First-principles data

compound & symmetry & functional & formation energy from the elements [eV per atom] & measured \\
\hline
KAg2CuO2 & I4/mmm & r2SCAN meta-GGA & -0.48 & - \\
Cd2AsAt & I-42d & r2SCAN-L & -0.40 & - \\
SrAuNiZn & R3m & GGA-PBEsol & -0.29 & - \\
MgAs4 & P21/c & r2SCAN meta-GGA & -0.31 & MgAs4 (P41212): formation enthalpy -126 kJ/mol (298 K) \\
SrAgF4 & I4/mcm & r2SCAN+SOC & -2.75 & - \\
LiSnP & P3m1 & vdW-DF-C09 & -0.32 & - \\
Sr2Ca2Mg2P2BiSb & Cm & PET-MAD-S 1.6 (machine-learned potential) & -1.14 & - \\
Nb2Mo4IrPt & Pm & r2SCAN meta-GGA & -0.23 & - \\